First-principles data

[PBE+D3(BJ)] Ta4RuS8 (space group P-3m1), biaxial ε_∥ = +1.5%, (0001) plane: out-of-plane strain normal to (0001) = -0.673 %
[PBEsol] MgZn2O3 (space group R3): reciprocal of the direction-averaged inverse hole effective mass = 0.679 m_e
[r2SCAN] PtCo3Sn2Si2 (space group Pm): cell volume per atom = 15 Å³ per atom
[revPBE] Cu (space group Fm-3m): elastic stiffness constant C44 = 80.72 GPa, polycrystalline Poisson's ratio ν (Hill average) = 0.344, isotropic aggregate V_P = 4.705 km/s, shear sound speed (polycrystalline) = 2.297 km/s, elastic-constant Debye temperature T_D = 333.2 K [experiment: C44 = 75.1 GPa (fcc, single crystal, 298 K), Poisson's ratio = 0.34 (isotropic), longitudinal speed of sound = 5 km/s (298 K), transverse speed of sound = 2270 m/s, or 2.27 km/s (298 K, rolled), Debye temperature = 315 K (3-layer polytype, calorimetric, fitted where Cm = half of 3R)]
[PBEsol] LiLaSb2 (space group P4/nmm), -2.25% biaxial strain in the (001) plane, other dimensions held: avg. NN distance r_NN = 2.920 Å, distance from lanthanum to the closest atom in its first coordination shell = 3.204 Å, longest La bond length in the first coordination shell = 3.555 Å
[MACE-MPA-0 (machine-learned potential)] ordered W0.375Mo0.625N (space group P-6m2), biaxial ε_∥ = -0.75%, (0001) plane: cell volume per atom = 10 Å³ per atom
[PBEsol] Hf2SnGeO8 (space group Cmmm), -0.5% biaxial strain in the (001) plane: lowest zone-center optical phonon frequency (negative if imaginary) = 78.20 cm⁻¹, average high-frequency dielectric constant = 4.603, orientationally averaged refractive index in the long-wavelength limit = 2.145
[PBE] MgP2Cr2O10 (space group P1): ρ = 3.431 g cm⁻³, avg. NN distance r_NN = 1.636 Å, a-axis lattice constant = 5.229 Å, b lattice parameter = 5.323 Å, lattice parameter c = 6.879 Å, average distance from the Cr site to its 6 nearest neighbors = 1.921 Å
[LDA] SiIn (space group F-43m): N(E) within ~0.2 eV of E_F = 0.644 states/eV per atom, mean Fermi velocity ⟨v_F⟩ = 7.226 10⁵ m/s
[PET-MAD-S 1.6+D3(BJ) (machine-learned potential)] Na2TaBiO6 (space group Fm-3m), at 12 GPa: lowest zone-center optical phonon frequency (negative if imaginary) = -211.0 cm⁻¹
[PBEsol] TaW3Ag (space group Cm), +2% [001] uniaxial strain: strain energy = 6.718 meV atom⁻¹, longitudinal stress in uniaxial tension (+) or compression (−) = 6.443 GPa
[rev-vdW-DF2] GeSiCSn (space group P3m1), at 1 GPa: cell volume per atom = 18 Å³ per atom
[PBE] ZrCd2 (space group I4/mmm): formation energy from the elements = -0.1 eV/atom
[PBEsol] chromium disilicide (space group P6_422), +1.2% [0001] uniaxial strain: lowest zone-center optical phonon frequency (negative if imaginary) = 204.8 cm⁻¹
[r2SCAN+D3(BJ)] CsGeIBr2 (space group P4/mmm) (remark: doubtful: it includes the strain energy of another functional's geometry): formation energy from the elements = -1.3 eV/atom
[PBE+U] Mn6PtGe2O9 (space group Fm-3m): total magnetic moment per atom = 0.0 Bohr magnetons per atom